DFT results

r²SCAN run on N1 Zr1 [Fm-3m], compressed along the [111] axis, cell otherwise free to relax finished: small-strain Young's modulus = 327 GPa